Calculated properties

1. (101̄1) WC-type niobium mononitride surface: GGA-PBEsol E_surf 3.11 J/m²
2. Ba₆Mg₁₉Al₄ intermetallic (#216): r²SCAN (remark: the magnetic order is undecided) largest atomic magnetic moment 0.03 Bohr magnetons, magnetisation μ0M 0.01 T, modulus of the electron spin polarization P(EF) 3 %
3. ScH₂Br (#187): r²SCAN magnetic moment 0.00 μB per atom
4. Sc2GeO5 (Cmcm): HSE calculated smallest direct gap 5.49 eV
5. CuMg₂O₃ (copper magnesium oxide) (#14): r²SCAN+U+rVV10 formation enthalpy -2.28 eV/atom
6. CaAl₂Te₂S₂ (#166): the study of doping limits (r²SCAN+rVV10, against HSE06's band edges) lowest Fermi level attainable by p-type doping, referenced to the VBM 1.26 eV, EC − EF at the n-type doping limit -0.09 eV, larger of the n-type and p-type doping limits 1.26 eV
7. Zr₂Se₃ (zirconium selenide) (#70): r²SCAN+rVV10 average volume per atom 22.9 Å^3/atom
8. Mg3Mo2Al18 (Fd-3m): r²SCAN shear modulus 62 GPa, Young's modulus 155 GPa
9. Ba₃Sr₄Ca₂Mg₆Cu₆P₁₂ (#147): HSE average volume per atom 22.3 Å^3/atom
10. Er₃Ru₂GaGe₂ (erbium ruthenium gallium germanide) (#63), (010) facet: RPBE (remark: on (010), nearest to Er) final-state energy EFS for N₂ dissociation (adjacent fragments, RPBE) -2.20 eV
11. W17InAs2 (I-4m2): r²SCAN magnetic moment 0.00 μB per atom
12. (310) ordered Sn₀.₂Ge₀.₈ surface (#88): r²SCAN+rVV10 work function φ 4.61 eV
13. Mn₂C (manganese carbide) (#87): r²SCAN formation enthalpy 0.12 eV/atom
14. Li₄Mg₂Mn₂Sc₃AlO₁₂ (#5), ion: Li, by: vacancy, directions: 1: a search for hops corrected in HSE06 (with a learned potential, which alone relaxed some or all structures) activation energy for lithium migration by the vacancy mechanism along the most favourable path, calculated with HSE06 0.71 eV
15. TiAl₂Ge (titanium aluminum germanide) (#139): r²SCAN crystallographic density Dx 4.67 g/cc, energy relative to the most stable decomposition products 25 meV per atom, atomisation energy per atom 4.32 eV/atom, DOS(EF) 0.44 per eV per atom
16. Ti₃Nb₃Pb₂B (titanium niobium lead boride) (#189): GGA-PBEsol bulk modulus K 122 GPa
17. K₅Ti₃ON₅ (#46): r²SCAN magnetic moment 0.00 μB per atom
18. TlSr₂MoReTcO₁₂ (#15): r²SCAN average volume per atom 15.6 Å^3/atom
19. NdCuO₃ (neodymium copper oxide) (#167), (123̄2) facet: r²SCAN+U E_surf 1.42 J/m²
20. Sr₂CaTi₃O₉ (strontium calcium titanium oxide) (#123): r²SCAN formation enthalpy -3.44 eV/atom
21. Nb₂RuPt intermetallic (#123): r²SCAN average volume per atom 15.9 Å^3/atom
22. PdSeO3 (P21/m), (001) surface: r²SCAN+rVV10 E_surf 0.22 J/m²
23. Ir₃O₇ (iridium oxide) (#136), (001) facet: r²SCAN E_ads of H₂O (r2SCAN) -0.21 eV, E_ads of NH₃ (r2SCAN) -0.31 eV, ΔEad(H₂O) − ΔEad(NH₃) from DFT with r²SCAN 0.10 eV
24. NiTa2O6 (Pbcn): r²SCAN+U bulk modulus K 201 GPa